With r2SCAN+rVV10, we obtain for a film of TaAs(001) [I41md] on MgCu2(111) [Fd-3m], fit 4 a work per unit area to separate the interface into two free surfaces of 1.62 J/m², a shortest interatomic distance across the interface of 2.45 Å and a work function of TaAs minus that of MgCu2 of -0.0953 eV.
Calculations on a film of La2O3(01-11) [P-3m1] on Nd2O3(01-11) [P-3m1] with r2SCAN+rVV10 yield a work per unit area to separate the interface into two free surfaces of 2.02 J/m², a shortest interatomic distance across the interface of 2.32 Å and an interface dipole of -0.366 eV.
Calculations on a film of AlInP2(100) [P-4m2] [zincblende (110)] on LaP(100) [Fm-3m] with r2SCAN+rVV10 yield a work per unit area to separate the interface into two free surfaces of 0.784 J/m², a shortest interatomic distance across the interface of 2.70 Å and an interface dipole of 1.20 eV.
With r2SCAN+rVV10, we obtain for Im-3m Mo(110) on Fm-3m Co2MnSi(110) a work per unit area to separate the interface into two free surfaces of 5.00 J/m², a shortest interatomic distance across the interface of 2.50 Å and a work function of Mo minus that of Co2MnSi of -0.207 eV.
With r2SCAN+rVV10, we obtain for a film of LaSn3(111) [Pm-3m] on Au(111) [Fm-3m] a work per unit area to separate the interface into two free surfaces of 1.93 J/m², a shortest interatomic distance across the interface of 2.73 Å and a work function of LaSn3 minus that of Au of -1.56 eV.
Calculations on P21/c NdSe2(100) on F-43m GaAs(100), fit 2 with r2SCAN+rVV10 yield a work per unit area to separate the interface into two free surfaces of 0.833 J/m², a shortest interatomic distance across the interface of 2.74 Å and an interface dipole of -0.0895 eV.
With r2SCAN+rVV10, we obtain for a film of W5Si3(100) [I4/mcm] on AlF3(01-12) [R-3c] (remark: this method failed a lab check: work of separation) a work per unit area to separate the interface into two free surfaces of 0.597 J/m².
With r2SCAN+rVV10, we obtain for a film of Tl2PtCl6(111) [Fm-3m] on BeO(10-10) [P63mc] a work per unit area to separate the interface into two free surfaces of 0.358 J/m², a shortest interatomic distance across the interface of 2.59 Å and an interface dipole of 0.00239 eV.
With r2SCAN+rVV10, we obtain for a film of Ag(110) [Fm-3m] on CuInS2(110) [I-42d] (remark: this method failed a lab check: work of separation) a work per unit area to separate the interface into two free surfaces of 1.18 J/m².
With r2SCAN+rVV10, we obtain for a film of CaF2(111) [Fm-3m] on Rb2PtCl6(111) [Fm-3m] a work per unit area to separate the interface into two free surfaces of 0.359 J/m², a shortest interatomic distance across the interface of 2.61 Å and an interface dipole of 0.443 eV.
Calculations on P63/mmc BN(0001) on P-3m1 Mg3Sb2(10-11) with r2SCAN+rVV10 yield a work per unit area to separate the interface into two free surfaces of 0.314 J/m², a shortest interatomic distance across the interface of 2.57 Å and an interface dipole of -0.856 eV.
With r2SCAN+rVV10, we obtain for a film of Ta2C(0001) [P-3m1] on InSe(0001) [P-6m2] (remark: this method failed a lab check: work of separation) a work per unit area to separate the interface into two free surfaces of 1.91 J/m².
Calculations on Fm-3m SrF2(110) on I4mm BaSrTi2O6(100) [perovskite (110)] with r2SCAN+rVV10 yield a work per unit area to separate the interface into two free surfaces of 0.760 J/m², a shortest interatomic distance across the interface of 2.42 Å and an interface dipole of -1.42 eV.
With r2SCAN+rVV10, we obtain for a film of CaO2(001) [I4/mmm] on AgI(100) [F-43m] a work per unit area to separate the interface into two free surfaces of 0.309 J/m², a shortest interatomic distance across the interface of 2.85 Å and an interface dipole of -0.258 eV.
Calculations on a film of BaS3(100) [P-421m] on La4O4Se3(100) [Amm2] with r2SCAN+rVV10 yield a work per unit area to separate the interface into two free surfaces of 0.563 J/m², a shortest interatomic distance across the interface of 2.93 Å and an interface dipole of 0.407 eV.
With r2SCAN+rVV10, we obtain for a film of BaH2(011) [Pnma] on WSe2(0001) [P63/mmc], fit 2 a work per unit area to separate the interface into two free surfaces of 0.332 J/m², a shortest interatomic distance across the interface of 2.84 Å and an interface dipole of -0.253 eV.